When an O atom (neighbours In at 2.06 Å (which has 6 O), In at 2.14 Å (5 O), In at 2.16 Å (6 O), In at 2.42 Å (6 O)) in amorphous InGaZnO$_4$ with a low mass density of 5.53 g cm⁻³ (non-defective cell, melt-quench realization 4, spectrum broadened by 1 eV, photon energies calibrated using the experimental ZnO peak) is calculated with r2SCAN with half a core hole (remark: not checked against measurements; a learned potential made the glass), the peak cross-section of the O K-edge absorption (1st of 4 peaks) is 1.28 Mb, the peak cross-section of the O K-edge absorption (2nd of 4 peaks) is 0.73 Mb, the peak cross-section of the O K-edge absorption (3rd of 4 peaks) is 0.78 Mb and the peak cross-section of the O K-edge absorption (4th of 4 peaks) is 0.71 Mb.